{"compound": "gaseous P(OH)2⁻", "system": "triplet, in loosely held pieces, anion of: dihydroxophosphorus", "method": "ωB97X-D3(BJ)", "remark": "a ground state's spin is unsure", "shortest P–O distance [Å]": 1.544}
{"compound": "Al", "space_group": "Fm-3m", "system": "cleavage through a sheet of Zn on Al sites in the (111) plane, 3.63 Zn per nm² or 1 per 4 primitive cells of the plane, neutral cell, cut between atomic planes 2.30 Å apart, with Zn in the crystal before cleaving", "method": "DFT-r2SCAN", "q_Bader(Zn) [e]": -0.60, "minimum Zn-Al distance [Å]": 2.809, "elongation along the sheet normal [Å]": -0.01}
{"compound": "charge-compensated wurtzite AlN with 2.08% of the cation sites and 2.08% of the N sites vacant", "system": "supercell of Al47N47, σ_ij = 0 for all components", "method": "DFT (LDA)", "remark": "the same calculation in HSE06 missed its lab check", "theoretical band-gap energy (counting any defect levels) [eV]": 1.2}
{"compound": "anatase TiO2 supercell of 8 formula units with 1 Ti replaced by La and 1 Li added interstitially", "system": "lowest-energy configuration found, zero stress, space group P1, axes of the ideal anatase cell with a ≤ b", "method": "PBEsol on r2SCAN+rVV10 geometries", "remark": "not checked against measurements", "mean Born effective charge Z*_aa of O [e]": -2.93, "average Born effective charge of O along the b axis [e]": -2.93, "mean Born effective charge Z*_cc of O [e]": -2.68, "mean Born effective charge Z*_aa of Li [e]": 0.80, "average Born effective charge of Li along the b axis [e]": 0.87, "mean Born effective charge Z*_cc of Li [e]": 0.86}
{"compound": "an isolated pair of neutral C and Ar atoms", "system": "lowest electronic state found, spin-unrestricted", "method": "scalar-relativistic r2SCAN", "⟨S^2⟩ at 1.4 Å separation": 2.02, "⟨S^2⟩ at 1.5 Å separation": 2.02, "⟨S^2⟩ at 1.6 Å separation": 2.02, "⟨S^2⟩ at 1.8 Å separation": 2.02, "⟨S^2⟩ at 2 Å separation": 2.01, "⟨S^2⟩ at 2.2 Å separation": 2.01}
{"compound": "the gas-phase dissociative ionization e⁻ + SiH3(hmds) → SiH2(hmds)⁺ + H + 2 e⁻", "system": "hmds: bis(trimethylsilyl)amido", "method": "PBE0-D3(BJ)//ωB97X-D3(BJ)", "remark": "not checked against measurements", "thermodynamic threshold energy at 0 K [eV]": 9.72}
{"compound": "gaseous W(CO)3(PH3)", "system": "name: tricarbonyl(phosphine)tungsten", "method": "ωB97X-D3(BJ)", "shortest center-to-ligand W-C distance [Å]": 1.918, "longest W–C distance from the central atom to a ligand [Å]": 2.004, "d(W–P) [Å]": 2.458, "minimum bond angle θ(C–W–C) [°]": 86, "largest C–W–C bond angle [°]": 88, "min ∠C-W-P [°]": 90}
{"compound": "reaction of aqueous HF with GeH2(SiH3)-H (a cluster model of SiGe) that breaks the Ge-H bond", "system": "extra explicit H2O: 3, etchant: 1 mol/L, pathway: direct, no adduct", "method": "ωB97M-V/C-PCM//B3LYP-D4", "remark": "this method missed its lab check", "Gibbs free energy of the reactant complex relative to the separated reactants at 25 °C [kJ mol⁻¹]": 39.9, "ΔG_TS relative to the free reactants at 25 °C (Ge–F formed, Ge–H broken, 4 H transferred) [kJ mol⁻¹]": 155.1, "Gibbs free energy of the product complex relative to the separated reactants at 25 °C [kJ mol⁻¹]": 15.7}
{"compound": "amorphous InGaZnO4 (a-InGaZnO4)", "system": "In atom (neighbours O at 2.05, 2.15, 2.16, 2.26, 2.26 and 2.29 Å; nearest metal Ga at 3.04 Å; 4.52 Å from the defect) at an O vacancy (charge +1; the missing O was bonded to 1 In, 1 Ga and 1 Zn; nearest metals Ga at 1.8 Å, In at 2.1 Å, Zn at 2.7 Å, Zn at 3.0 Å and Ga at 3.4 Å)", "method": "DFT-r2SCAN", "remark": "not checked against measurements; a learned potential made the glass; this method's Ga and In couplings were 30 to 70% too small in two measured radicals; the isotropic part lacks core polarization; this form is never the stable one in HSE06", "isotropic part of the ¹¹⁵In hyperfine tensor [MHz]": 63.4, "principal value of A(¹¹⁵In) with the smallest magnitude [MHz]": 62.9, "principal value of A(¹¹⁵In) with the second-largest magnitude [MHz]": 63.1, "principal value of A(¹¹⁵In) with the largest magnitude [MHz]": 64.1}
{"compound": "Cl–H bond scission in HCl* to give Cl* and H* on CsCl-structured RuSi(110) with mixed Ru/Si termination", "method": "RPBE//rev-vdW-DF2", "apparent activation energy relative to the gas-phase reactant [eV]": 0.33}
{"compound": "the gas-phase reaction WCl5 + Si(OCH3)(OSiH3)3 → W(OSi(OSiH3)3)Cl4 + CH3Cl", "system": "second reactant: a molecular model of a methoxy group; surface modeled: silica", "method": "transition-state theory with Eckart tunneling on r2SCAN-D4//ωB97X-D3(BJ)", "remark": "not checked against measurements; strong spin-orbit coupling is left out", "log₁₀ of the rate coefficient in cm³ molecule⁻¹ s⁻¹ at 100 °C in the high-pressure limit": -21.3, "log₁₀ of the rate coefficient in cm³ molecule⁻¹ s⁻¹ at 200 °C in the high-pressure limit": -20.2, "log₁₀ of the rate coefficient in cm³ molecule⁻¹ s⁻¹ at 300 °C in the high-pressure limit": -19.4, "log₁₀ of the rate coefficient in cm³ molecule⁻¹ s⁻¹ at 400 °C in the high-pressure limit": -18.8}
{"compound": "S substitutional at the Se site of freestanding single-layer 1T-PtSe2", "method": "r2SCAN+rVV10", "stable defect charge q (E_F = midgap) [e]": 0.00}
{"compound": "the reaction HCO* → CO* + H* on Si-terminated MnP-type RhSi(011) (axes b < a < c)", "method": "r2SCAN+rVV10//rev-vdW-DF2", "remark": "not checked against measurements", "energy of reaction with all species adsorbed separately [eV]": -0.19}
{"compound": "the reaction (EtCp)* → cyclo[C(CHCH3)CHCHCHCH]* + H* on Mo(110)", "method": "rev-vdW-DF2", "remark": "not checked against measurements", "energy of reaction with all species adsorbed separately [eV]": -0.65}
{"compound": "amorphous In-Ga-Zn-O (In:Ga:Zn = 2:1:1)", "system": "Ga atom (bonded to 5 O; 3.89 Å from the defect) at an O vacancy (charge +2; the missing O was bonded to 4 In; nearest metals In at 2.1 Å, In at 2.2 Å, In at 2.6 Å, In at 2.9 Å and In at 3.5 Å)", "method": "DFT-r2SCAN", "remark": "such values missed their lab check; a learned potential made the glass", "nuclear quadrupole coupling constant C_Q of ⁷¹Ga [MHz]": 3.0, "η (EFG)": 0.60}
{"compound": "CaCu2Ge2", "space_group": "#139", "system": "(101)-oriented single crystal, current in the (101) plane at 90° to [010], completely diffuse boundary scattering at the surfaces", "method": "r2SCAN + a Boltzmann size-effect model", "remark": "not checked against measurements; its bulk resistivity comes from a calculation that missed its lab check", "electrical resistivity as a 5 nm thin film at 295 K [μΩ-cm]": 16.8, "electrical resistivity as a 10 nm thin film at 295 K [μΩ-cm]": 12.4, "electrical resistivity as a 20 nm thin film at 295 K [μΩ-cm]": 10.1}
{"compound": "β-trisilicon tetranitride", "system": "pair made of a nitrogen-site vacancy and an interstitial hydrogen atom, charge -1, spin 1/2, on the N site with 3 Si at a mean 1.74 Å, about C1 symmetry, nucleus: Si with 1 H at 1.58 Å and 3 N at 1.74 to 1.77 Å, with the most spin", "method": "DFT-HSE06", "remark": "this charge is never the stable one; the isotropic part lacks core polarization", "²⁹Si A-tensor principal component of least magnitude [MHz]": -492, "²⁹Si A-tensor principal component of second-largest magnitude [MHz]": -495, "²⁹Si principal hyperfine coupling constant of largest magnitude [MHz]": -590}
{"compound": "initially clean Cu(110) after adsorption of 5.6 H atoms per nm²", "system": "0.72 nm² surface cell", "method": "RPBE//r2SCAN+rVV10", "remark": "r2SCAN+rVV10 missed its lab check on level shifts", "φ [eV]": 4.45, "change in surface work function compared with the surface before modification [eV]": 0.15}
{"compound": "gas-phase ion-pair formation e⁻ + InMe2(CH2tBu) → InMe(CH2tBu)⁺ + CH3⁻ + e⁻", "method": "r2SCAN-D4//ωB97X-D3(BJ)", "remark": "not checked against measurements", "thermodynamic threshold energy at 0 K [eV]": 8.12}
{"compound": "clean (110) surface of RuO2", "system": "etch step HCl(g) → Cl (on 1 Ru) + H (on 1 O) (HCl splitting its H-Cl bond, starting over Ru and O), 1.18 nm² surface cell", "method": "r2SCAN+rVV10", "remark": "r2SCAN+rVV10's magnetism here may be an artefact", "ΔE_ZPE for the reaction, from isolated reactants to product [eV]": 0.17}
{"compound": "substitutional Si on the Ru site at the Σ5(310)[001] symmetric tilt grain boundary of CsCl-type RuAl", "system": "boundary loaded with 1.18 solute atoms per nm²", "method": "LAK + Landauer transport", "remark": "the same calculation in r2SCAN missed its lab check on pure metals' clean boundaries; may not be converged", "change in specific resistance relative to the clean grain boundary [fΩ m²]": -0.040, "area-specific resistance [fΩ m²]": 2.52, "average reflection probability R [%]": 76.6, "specific Landauer conductance (per unit area) [×10¹⁵ S/m²]": 0.3036}
{"compound": "SnCl5(H2O)⁻ (aq)", "system": "octahedral, S = 0", "method": "B3LYP-D4/C-PCM with 12 explicit outer waters", "average Sn–Cl bond length [Å]": 2.469, "⟨r(Sn–OH2)⟩ [Å]": 2.161, "number of solute–outer water hydrogen bonds with the solute as donor": 2, "total number of HBs accepted from the outer solvating waters": 4}
{"compound": "MgCl2 (10-14) surface", "system": "top Mg atom (originally bonded to 5 Cl) carrying 1 en (en = ethylenediamine), 1.56 nm² surface cell", "method": "r2SCAN+rVV10", "Bader charge of the Mg atom [e]": 1.74, "total ligand charge from Bader analysis [e]": 0.03, "outward atomic displacement of Mg [Å]": 0.21, "shortest Mg–surface bond length [Å]": 2.40, "number of remaining Mg–surface bonds": 5}
{"compound": "reaction between adsorbed NH3 and one iodine adatom yielding surface-bound NH2 and HI on the Si-terminated (011) face of IrSi (axes chosen so that b < a < c)", "method": "harmonic transition-state theory on rev-vdW-DF2", "remark": "this method missed its lab check on barriers", "log10 of the site-normalized forward rate constant in s⁻¹ at unit coverages, 200 °C": -1.2, "log10 of the site-normalized forward rate constant in s⁻¹ at unit coverages, 300 °C": 1.3, "log10 of the site-normalized forward rate constant in s⁻¹ at unit coverages, 400 °C": 3.1, "log10 of the site-normalized backward rate constant in s⁻¹ at unit coverages, 300 °C": 10.9}
{"compound": "non-polar orthorhombic (Pbcn) HfO2 with Si on 12.5% of the cation sites, with the dopants filling adjacent cation planes in turn, normal to the polar phase's a axis", "system": "supercell of Hf28Si4O64, σ_ij = 0 for all components", "method": "DFT-r2SCAN", "remark": "not checked against measurements", "ΔE vs. Pca2_1 [meV per formula unit]": -8.5}
{"compound": "SiO2 on Si3N4", "system": "N vacancy (charge -2; spin moment 1 μB; 4.6 Å into the amorphous Si3N4 from the interface; nearest its centre are Si at 1.3 Å, Si at 2.0 Å and N at 2.5 Å) in a stack", "method": "PBEsol on HSE06 geometries", "remark": "atoms' shifts narrowly missed their lab check; one small model of the interface; atoms move off their sites", "initial-state N 1s binding energy shift due to the defect, for a single atom 2.8 Å from the defect centre [eV]": -0.77, "initial-state ΔBE(N 1s) due to the defect (avg. of 2 atoms, 2.9 Å from defect center) [eV]": -1.11, "initial-state N 1s binding energy shift due to the defect, for a single atom 3.0 Å from the defect centre [eV]": -1.04, "initial-state Si 2p binding energy shift due to the defect, for a single atom 3.1 Å from the defect centre [eV]": -1.18, "defect-induced initial-state Si 2p binding-energy shift for one atom 3.2 Å from the defect center (lower-valued of 2 site types at that distance) [eV]": -1.15, "initial-state Si 2p core-electron binding energy shift (ΔCEBE) induced by the defect on one atom lying 3.2 Å from its centre, the higher in value of 2 classes at that radius [eV]": -0.94}
{"compound": "Cu2Al3", "space_group": "#164", "system": "substitutional N (N_Cu) in the off-centre configuration", "method": "DFT-r2SCAN", "remark": "not checked against measurements", "relative formation energy of N (most stable site = 0) under extreme Cu-rich conditions, at which a native defect forms at no energy cost [eV]": 0.00, "relative formation energy of N (most stable site = 0) under extreme Al-rich conditions, at which a native defect forms at no energy cost [eV]": 0.00, "formation energy relative to the most stable N site, at the midpoint of the chemical potential range [eV]": 0.00}
{"compound": "Si(OH)3-SiH3 + HO2⁻ (aqueous Si–Si cleavage, O–O bond retained, Si cluster model)", "system": "1 M etchant, 3 more waters treated explicitly, associative channel", "method": "LC-ωPBE-D3(BJ)/SMD//B3LYP-D4", "remark": "this method missed its lab check; the change with temperature is unreliable", "log10 of the pseudo-first-order Eyring rate constant per bond in s⁻¹ at 80 °C and 1 mol/L etchant": 3.6}
{"compound": "single Cu atom on freestanding monolayer h-BN with a tetravacancy (one B and its three nearest neighbours missing)", "method": "r2SCAN+rVV10", "remark": "not checked against measurements; the atom falls into the opening, which then holds it; leaving the opening costs more", "activation energy for penetration of the sheet from the site where it lands [eV]": 0.00}
{"compound": "gallium monoarsenide (GaAs)", "system": "arsenic–gallium divacancy, charge -1, spin 1/2, about Cs symmetry, nucleus: As with 4 Ga at 2.45 to 2.46 Å, 6.22 Å from the atom with the most spin", "method": "DFT-HSE06", "remark": "this charge is never the stable one; the isotropic part lacks core polarization; in a test radical the isotropic part was over 25% off the all-electron value", "Fermi contact hyperfine constant of ⁷⁵As [MHz]": 36.6, "axial hyperfine interaction parameter b for ⁷⁵As (where A∥ = a + 2b) [MHz]": 4.97}
{"compound": "amorphous In-Ga-Zn-O (In:Ga:Zn = 5:1:3)", "system": "In atom (bonded to 6 O; 3.95 Å from the defect) at an O vacancy holding two H (charge 0; as two H on metals; the missing O was bonded to 2 In and 1 Zn; nearest metals In at 2.1 Å, In at 2.1 Å, Zn at 2.2 Å, In at 3.2 Å and Zn at 3.2 Å)", "method": "LAK on r2SCAN geometries", "remark": "such values missed their lab check, which had only other elements; a learned potential made the glass", "¹¹⁵In NMR quadrupolar coupling parameter C_Q [MHz]": 147}
{"compound": "O vacancy holding two H in amorphous In-Ga-Zn oxide (In:Ga:Zn = 5:1:6)", "system": "mean over sites, E_F = E_c, versus ½O2 and ½H2", "method": "HISS", "remark": "a learned potential made the glass; not checked against measurements; some of its traps are shallow in r2SCAN, and may ionise in a larger cell", "charged-state formation energy (q = 0) [eV]": 3.58}